Computed values

Compound; Symmetry; Functional; Energy of the lowest non-ferromagnetic order relative to the ferromagnetic state [meV per magnetic atom]
orthorhombic MnLiO2; Cmc21; r²SCAN+U+rVV10; -48